Calculated properties

SrPbH6 in R-3 was studied in DFT (LDA), where its density of states within about 0.4 eV of the Fermi level equals 0.113 states/eV per atom.
ytterbium dibromide in Pnnm was studied in DFT (r2SCAN) (remark: doubtful: two programs disagree under PBEsol), where its formation energy equals -2.5 eV per atom.
Within DFT (r2SCAN), the neutral N(i) defect in Hf2TiPt9 in P4/mmm (24-atom cell, μi = μi(pure element)) is found to have a formation energy of 2.6 eV.
The (110) face of WAg in Cmme (film thickness 10.3 Å) was studied in DFT-PBEsol, where its density of states within about 0.2 eV of the Fermi level equals 0.598 states/eV per atom.
ZrAu in P4/mmm was studied in SCAN+rVV10, where its formation energy equals -0.7 eV per atom.
Within DFT-PBEsol, the Cd(Cu) defect in Ba2CuBiO6 in I4/mmm (on 1 of 4 sublattice sites) (remark: doubtful: the moment doesn't fit the electron count, so bands are partly filled on this k-mesh) is found to have a net spin moment of the cell of 0.706 μB and a largest spin moment on one atom of 0.239 μB.
Within DFT (r2SCAN), the (11-20) surface of Nb2CN in P3m1 (4.6 Å film) is found to have a surface energy of 2.8 J/m².
Within HISS, the (11-20) surface of HgZn3S4 in P3m1 (3.9 Å film) is found to have an ionization potential of 7.0 eV.
Cl substituting for B in WB in C2/c (1 in 14) was studied in r²SCAN+SOC, where its density of states within about 0.4 eV of the Fermi level equals 0.354 states/eV per atom.
Within MACE-MPA-0 (machine-learned potential), Ti2SiO6 in Cc is found to have a volume of 17 Å³ per atom.
The O(F) defect (next to 8 F, 1 La, 1 Na and 2 Sr) in NaSrLaF6 in P3 (16.7% O doping) was studied in hybrid DFT (HSE06), where its calculated widest gap near the Fermi level equals 3.889 eV, its calculated gap between filled and empty levels equals 3.534 eV, its net spin moment of the cell equals 1 μB and its largest spin moment on one atom equals 0.915 μB.
Within r²SCAN+rVV10, the Mn(Ta) defect in HfTaNb6 in Amm2 (25% Mn doping) is found to have a density of states within about 0.4 eV of the Fermi level of 1.254 states/eV per atom.